crystal, space group, system, method, remark, impurity–vacancy binding energy (positive if attractive) [eV]
MoN, "Pnma, orthorhombic", "vacancy-assisted Mg migration, Mo-site substitution plus Mo vacancy, b < c < a cell convention", r²SCAN, "not checked against measurements; the perfect host can distort, which makes this less sure; a structure wasn't relaxed in its final electronic state", 0.35
HfB2, "P6/mmm, hexagonal", "vacancy-assisted Rh migration, substituting for Hf, as a complex with a vacant Hf site", PBEsol on r2SCAN geometries, not checked against measurements; may not be converged with the cell's size, 0.48
NiAl, Pm-3m, "Sb migration by the vacancy mechanism, starting from Sb on Ni's site and a vacancy of Ni, whose lowest pair has Sb moved to Al's site", r²SCAN, not checked against measurements; may not be converged with the cell's size; the host rearranges differently round the pair and the lone vacancy, 0.75
CuAl2, "I4/mcm, tetragonal", "vacancy-assisted Bi migration, substituting for Al, as a complex with a vacant Al site", PBEsol on r2SCAN geometries, not checked against measurements, 0.67
Ti2CN, "I41/amd, tetragonal", "vacancy-assisted vanadium migration, atomically ordered alloy, impurity substituting for titanium and paired with a vacant titanium site", optB86b-vdW on r2SCAN geometries, not checked against measurements, 0.17
RuSi, "Pm-3m, cubic", "vacancy-assisted Y migration, substituting for Ru, as a complex with a vacant Ru site", optB86b-vdW on r2SCAN geometries, not checked against measurements; may not be converged with the cell's size; the host rearranges differently round the pair and the lone vacancy, 0.49
NbSi2, "P6222, hexagonal", "vacancy-assisted Au migration, substituting for Nb, as a complex with a vacant Nb site", PBEsol on r2SCAN geometries, not checked against measurements, 0.28
ZrC, "Fm-3m, cubic", "vacancy-assisted Cd migration, substituting for C, as a complex with a vacant C site", PBEsol on r2SCAN geometries, not checked against measurements, 0.12
OsAl, "Pm-3m, cubic", "vacancy-assisted Zr migration, starting from Zr_Os + V_Os, lowest-energy pair with Zr moved to the Al site", PBEsol on r2SCAN geometries, not checked against measurements; the host rearranges differently round the pair and the lone vacancy, 0.47
TiSi2, "Cmcm, orthorhombic", "vacancy-assisted Ga migration, substituting for Si, with an Si vacancy partner, cell setting a < c < b", r²SCAN, not checked against measurements, -0.07
RhAl, "Pm-3m, cubic", "vacancy-assisted Ge migration, substituting for Rh, as a complex with a vacant Rh site", optB86b-vdW on r2SCAN geometries, not checked against measurements, 0.11
TiSi, "Pnma, orthorhombic", "vacancy-assisted Pt migration, Ti-site substitution plus Ti vacancy, b < c < a cell convention", RPBE on r2SCAN geometries, not checked against measurements, 0.50
HfN, Fm-3m, "Cr migration by the vacancy mechanism, on Hf's site, paired with a vacancy of Hf", r²SCAN, not checked against measurements, 0.16
Mo2C, "Pbcn, orthorhombic", "vacancy-assisted Fe migration, substituting for Mo, with an Mo vacancy partner, cell setting a < c < b", PBEsol on r2SCAN geometries, not checked against measurements, 0.33
Ni2Al3, "P-3m1, trigonal", "vacancy-assisted Fe migration, substituting for Ni, as a complex with a vacant Ni site", PBEsol on r2SCAN geometries, not checked against measurements, 0.11
NbC, "Fm-3m, cubic", "vacancy-assisted Y migration, substituting for Nb, as a complex with a vacant Nb site", PBEsol on r2SCAN geometries, not checked against measurements; the ideal crystal is unstable in this method, -0.06
Ru2Al3, "I4/mmm, tetragonal", "vacancy-assisted Sb migration, starting from Sb_Ru + V_Ru, lowest-energy pair with Sb moved to the Al site", RPBE on r2SCAN geometries, not checked against measurements; the host rearranges differently round the pair and the lone vacancy, 0.84
Ta2AlC, "P63/mmc, hexagonal", "vacancy-assisted Sb migration, substituting for Al, as a complex with a vacant Al site", PBEsol on r2SCAN geometries, not checked against measurements, 0.45
MoP, "P-6m2, hexagonal", "vacancy-assisted Ga migration, substituting for P, as a complex with a vacant P site", r²SCAN, not checked against measurements, 0.00
NiSi2, "Fm-3m, cubic", "vacancy-assisted Pt migration, substituting for Si, as a complex with a vacant Si site", optB86b-vdW on r2SCAN geometries, "not checked against measurements; a lower, disordered structure isn't counted; may not be converged with the cell's size", -0.30
Ni2Si, Pnma, "Co migration by the vacancy mechanism, on Ni's site, paired with a vacancy of Ni, axes b < a < c", PBEsol on r2SCAN geometries, not checked against measurements, 0.01
ScAl, "Pm-3m, cubic", "vacancy-assisted Ge migration, substituting for Al, as a complex with a vacant Al site", optB86b-vdW on r2SCAN geometries, not checked against measurements, 0.28
ZrSi2, Cmcm, "Sc migration by the vacancy mechanism, on Zr's site, paired with a vacancy of Zr, axes c < a < b", RPBE on r2SCAN geometries, not checked against measurements, -0.07
MoC, "P-6m2, hexagonal", "vacancy-assisted Y migration, substituting for Mo, as a complex with a vacant Mo site", PBEsol on r2SCAN geometries, not checked against measurements, 1.35
NbN, "P-6m2, hexagonal", "vacancy-assisted Cd migration, substituting for Nb, as a complex with a vacant Nb site", RPBE on r2SCAN geometries, not checked against measurements, 0.61